According to DFT-r2SCAN, hexagonal Mg₂Sn₃O₈ (space group #186) has a cv at 298 K of 0.453 kJ/(kg K).
At the r2SCAN+rVV10 level, SnBSe3 (space group P1) shows a cv at 298 K of 0.298 kJ/(kg K).
At the DFT-r2SCAN level, orthorhombic BiF₃ shows a cv at 298 K of 0.341 kJ/(kg K).
According to DFT-r2SCAN, orthorhombic Ca₂BiVO₆ (space group #36) has a cv at 298 K of 0.448 kJ/(kg K).
At the DFT-r2SCAN level, orthorhombic GaCrSe₃ (space group #62) shows a cv at 298 K of 0.325 kJ/(kg K).
At the r2SCAN+rVV10 level, Hg(HF)2(AsF6)2 (space group P-1) shows a cv at 298 K of 0.568 kJ/(kg K).
According to r2SCAN+U, triclinic V₂Si₄O₁₁ (space group #2) has a cv at 298 K of 0.688 kJ/(kg K).
According to DFT-r2SCAN, monoclinic K₂NbF₇ (space group #14) has a cv at 298 K of 0.692 kJ/(kg K).
At the r2SCAN+rVV10 level, monoclinic Zr₂TiS₆ (space group #12) shows a cv at 298 K of 0.477 kJ/(kg K).
At the DFT-r2SCAN level, Sr2SiO4 (space group Fddd) shows a cv at 298 K of 0.487 kJ/(kg K).
At the DFT-r2SCAN level, Mg(ClO4)2 (space group P21/c) shows a cv at 298 K of 0.776 kJ/(kg K).
According to r2SCAN+U, Mg2VO4 (space group I41/amd) has a cv at 298 K of 0.779 kJ/(kg K).